titanium interstitial embedded in the layer of an unsupported 2H-MoTe2 monolayer
functional: r2SCAN+rVV10
remark: not checked against measurements
binding energy of the free neutral atom to the sheet (positive if bound): 4.44 eV

substrate-free 1L 2H-WS2 with one Fe adatom
functional: r2SCAN+rVV10
remark: not checked against measurements
binding energy of the free neutral atom to the sheet (positive if bound): 1.65 eV

tungsten interstitial embedded in the layer of an unsupported 2H-WSe2 monolayer
functional: rev-vdW-DF2
remark: the same atoms are lower as another defect; not checked against measurements
binding energy of the free neutral atom to the sheet (positive if bound): 3.14 eV

gold ad-atom on a free-standing single sheet of hexagonal BN
functional: hybrid DFT (HSE06)
remark: not checked against measurements
binding energy of the free neutral atom to the sheet (positive if bound): 0.05 eV

free-standing single layer of 1T-ZrSe2 with one adsorbed fluorine atom
functional: r2SCAN+rVV10
remark: depends on the cell's size; not checked against measurements
binding energy of the free neutral atom to the sheet (positive if bound): 3.13 eV

adatom of Au on free-standing monolayer MoS2 (2H) under 2% biaxial compression
functional: hybrid DFT (HSE06)
remark: not checked against measurements
binding energy of the free neutral atom to the sheet (positive if bound): 0.43 eV

adatom of S on the S face on free-standing monolayer WSSe (Janus 2H)
functional: rev-vdW-DF2
remark: not checked against measurements
binding energy of the free neutral atom to the sheet (positive if bound): 1.97 eV

an adatom of Pd on free-standing monolayer 2H-MoSe2
functional: hybrid DFT (HSE06)
remark: not checked against measurements
binding energy of the free neutral atom to the sheet (positive if bound): 1.53 eV

platinum interstitial embedded in the layer of an unsupported 1T-PtSe2 monolayer
functional: hybrid DFT (HSE06)
remark: the same atoms are lower as another defect; not checked against measurements
binding energy of the free neutral atom to the sheet (positive if bound): 2.09 eV

P adatom on free-standing monolayer black phosphorus
functional: hybrid DFT (HSE06)
remark: not checked against measurements
binding energy of the free neutral atom to the sheet (positive if bound): 1.62 eV

free-standing single layer of 1T-SnS2 with one adsorbed fluorine atom
functional: r2SCAN+rVV10
remark: the same atoms are lower as another defect; not checked against measurements
binding energy of the free neutral atom to the sheet (positive if bound): 1.62 eV

Al adatom on free-standing monolayer InSe
functional: r2SCAN+rVV10
remark: depends on the cell's size; the same atoms are lower as another defect; not checked against measurements
binding energy of the free neutral atom to the sheet (positive if bound): 1.28 eV

an adatom of Au on free-standing monolayer SnS (puckered)
functional: rev-vdW-DF2
remark: not checked against measurements
binding energy of the free neutral atom to the sheet (positive if bound): 1.60 eV

sulfur interstitial embedded in the layer of an unsupported 1T-HfS2 monolayer
functional: hybrid DFT (HSE06)
remark: the same atoms are lower as another defect; depends on the cell's size; not checked against measurements
binding energy of the free neutral atom to the sheet (positive if bound): -0.88 eV

free-standing single layer of 1T-SnSe2 with one adsorbed gold atom
functional: rev-vdW-DF2
remark: not checked against measurements
binding energy of the free neutral atom to the sheet (positive if bound): 2.57 eV

one O adatom on the Se-terminated face of free-standing Janus MoSSe monolayer (2H phase)
functional: r2SCAN+rVV10
remark: not checked against measurements
binding energy of the free neutral atom to the sheet (positive if bound): 2.50 eV